Computed values

## MnNa2S4Sn (I-4, tetragonal), under biaxial strain of +3% in the (001) plane, other dimensions fixed
hybrid DFT (HSE06) results
average nearest-neighbor distance ⟨dNN⟩: 2.541 Å
d_min(Sn–first shell): 2.415 Å
longest Sn bond length in the first coordination shell: 2.415 Å

## Ge4PbSn (Imm2, orthorhombic), strained +4.5% in shear between [010] and [100]
DFT (r2SCAN) results
average nearest-neighbor distance ⟨dNN⟩: 2.548 Å
d_min(Sn–first shell): 2.657 Å
longest Sn bond length in the first coordination shell: 2.856 Å

## FeIr2Ta (I-4m2, tetragonal), in the CrFeIr2 lattice
DFT (r2SCAN) results
average nearest-neighbor distance ⟨dNN⟩: 2.613 Å
avg. NN distance at the Ta site (12 neighbors): 2.667 Å

## GaTaV (Imma, orthorhombic), under biaxial strain of +1% in the (100) plane, other dimensions fixed
DFT (r2SCAN) results
average nearest-neighbor distance ⟨dNN⟩: 2.650 Å
d_min(V–first shell): 2.472 Å
longest V bond length in the first coordination shell: 2.551 Å